We ran DFT (r2SCAN) on ordered Sc4.5Al1.5N (P-3m1) and found that its ratio of the second-greatest to the greatest of the three principal plasma energies is 1, its share of sunlight that a flat surface absorbs is 50 %, its transmittance of daylight through a film 10 nm thick is 26 %, its plasmonic quality −ε1/ε2 at 633 nm is 0.00, its reflectance at 633 nm is 50 % and its contrast of the reflectance between polarisations at 633 nm is 1 points.

When YAl2Si2 (P-3m1) is calculated with linear response in r²SCAN, the electron-phonon coupling λ is 0.28.